Simulation summary

Q: What does HSE06 hybrid DFT give for an iron-for-magnesium substitution in magnesium telluride (MgTe) [F-43m]?
A: The E(+/0) - E_VBM is 0.35 eV, the E_CBM - E(+/0) is 2.98 eV, the E(0/-) - E_VBM is 2.79 eV and the E_CBM - E(0/-) is 0.54 eV.

Q: What does HSE06 hybrid DFT give for S on Ge's site in Ge4SeS3 [P-1] (site 2i at 0.24 0.86 0.37)?
A: The E(0/2-) - E_VBM is 0.70 eV and the E_CBM - E(0/2-) is 0.94 eV.

Q: What does HSE06 hybrid DFT give for an antimony-for-selenium substitution in Bi4(P2Se6)3 [P-1] (site 2i at 0.39 0.83 0.93)?
A: The E(3+/+) - E_VBM is 0.56 eV, the E_CBM - E(3+/+) is 1.48 eV, the E(+/-) - E_VBM is 1.08 eV and the E_CBM - E(+/-) is 0.96 eV.

Q: What does r²SCAN with HSE06 band edges give for a fluorine-for-selenium substitution in CuInSeS [Cc]?
A: The E(+/0) - E_VBM is 0.99 eV and the E_CBM - E(+/0) is 0.01 eV.

Task: estimate the HSE06 hybrid DFT result for nitrogen on the indium site in indium aluminum nitride (InAl7N8) [Cm].
Answer: E(2+/+) - E_VBM 1.28 eV, E_CBM - E(2+/+) 3.27 eV, E(+/0) - E_VBM 2.32 eV and E_CBM - E(+/0) 2.22 eV

Task: estimate the HSE06 hybrid DFT result for a nitrogen-for-oxygen substitution neighboring a nitrogen-for-oxygen substitution in alpha-quartz SiO2 (remark: the host may rearrange around N_O–N_O(+3); N_O–N_O(+3) may not be converged; the host may rearrange around N_O–N_O(+2)).
Answer: E(3+/2+) - E_VBM 0.68 eV and E_CBM - E(3+/2+) 7.10 eV

Task: estimate the DD-RSH-CAM result for O on I's site in alpha-ZrI2 [P21/m] (site 2e at 0.95 0.25 0.65).
Answer: E(+/0) - E_VBM 0.34 eV and E_CBM - E(+/0) 0.25 eV

Task: estimate the r²SCAN with HSE06 band edges result for Co on Er's site in KErO2 [R-3m] (remark: further charges may be stable; 4f levels left out).
Answer: E(0/-) - E_VBM 2.30 eV, E_CBM - E(0/-) 3.34 eV, E(-/2-) - E_VBM 4.53 eV and E_CBM - E(-/2-) 1.11 eV

Task: estimate the DD-RSH-CAM result for a tungsten-for-niobium substitution in Cu3NbSe2S2 [Cmm2] (remark: further charges may be stable).
Answer: E(+/0) - E_VBM 1.69 eV, E_CBM - E(+/0) 1.09 eV, E(0/-) - E_VBM 2.60 eV and E_CBM - E(0/-) 0.18 eV

Q: What does DD-RSH-CAM give for an antimony-for-germanium substitution in Ag2GeS3 [Cmc21]?
A: The E(+/0) - E_VBM is 0.99 eV, the E_CBM - E(+/0) is 1.07 eV, the E(0/-) - E_VBM is 1.29 eV and the E_CBM - E(0/-) is 0.77 eV.

Task: estimate the HSE06 hybrid DFT result for Se vacancy in Ba2AlSbSe5 [Cmc21] (site 4a at 0 0.29 0.01) (remark: further charges may be stable).
Answer: E(2+/0) - E_VBM 1.20 eV and E_CBM - E(2+/0) 0.72 eV

Q: What does HSE06 hybrid DFT give for a lanthanum-for-hafnium substitution neighboring an yttrium-for-hafnium substitution in HfSiO4 [I41/amd] (remark: a lower state of La_Hf–Y_Hf(+1) may be missing)?
A: The E(+/0) - E_VBM is 0.24 eV and the E_CBM - E(+/0) is 7.00 eV.

Task: estimate the HSE06 hybrid DFT result for a cerium-for-sodium substitution in antifluorite Na2S [Fm-3m] (remark: further charges may be stable).
Answer: E(2+/+) - E_VBM 2.86 eV and E_CBM - E(2+/+) 0.67 eV

Q: What does DD-RSH-CAM give for selenium on the cadmium site in cadmium zinc selenide (CdZn7Se8) [F-43m]?
A: The E(2+/+) - E_VBM is 0.54 eV, the E_CBM - E(2+/+) is 2.29 eV, the E(+/0) - E_VBM is 1.04 eV, the E_CBM - E(+/0) is 1.78 eV, the E(0/-) - E_VBM is 2.31 eV and the E_CBM - E(0/-) is 0.52 eV.

Q: What does PBE0 give for interstitial N next to interstitial N in monoclinic HfO2 [P21/c]?
A: The E(4+/2+) - E_VBM is 1.40 eV, the E(2+/0) - E_VBM is 2.28 eV, the E(0/-) - E_VBM is 3.72 eV and the E(-/2-) - E_VBM is 3.78 eV.

Q: What does DD-RSH-CAM give for indium on the copper site in 2H-CuInO2 (remark: further charges may be stable)?
A: The E(2+/+) - E_VBM is 0.26 eV, the E_CBM - E(2+/+) is 2.25 eV, the E(+/0) - E_VBM is 2.35 eV and the E_CBM - E(+/0) is 0.15 eV.